DFT results

crystal, symmetry, theory, formation energy per atom [eV atom⁻¹]
CaCoC, P42/mmc, r2SCAN, 0.08